First-principles data

a-HfO$_{2}$ functionalized with OH at 6.7 groups/nm², surface Hf atom (bonded to 5 O, and to O of the adsorbate; 2.4 Å below the adsorbate-free surface's top heavy atom) beside intact adsorbed CF3COOH, coverage = 0.84/nm2
functional: r2SCAN+rVV10
remark: one small patch, and a learned potential made the glass; at best metastable, as a reacted form is lower; a bond of the surface opens
minimum bond distance r$_{min}$(Hf–O): 1.98 Å
longest Hf–O bond length: 2.20 Å
r(Hf_surf–O_ads): 2.18 Å